Calculated properties

[r2SCAN+rVV10] hexagonal Ga2CaP2(20-21) surface [P6_3/mmc, hexagonal] (remark: may be polar): surface energy = 1.09 J m⁻²
[PBE0] monoclinic Hf8CrZn7F48 [C2/m, monoclinic]: heat of formation = -3.45 eV per atom
[r²SCAN] CePt2Au3 [Imm2], (100) surface: work function φ = 4.62 eV
[r²SCAN] monoclinic Al11TlMg17 [Cm, monoclinic]: mean atomic volume = 20.1 Å3/atom